Within r2SCAN+rVV10, Ba5As2O2 [Fmmm] is found to have a c-axis electron effective mass of 0.32 m_e, an electron m* (∥ a) of 0.35 m_e and a b-axis electron effective mass of 0.45 m_e.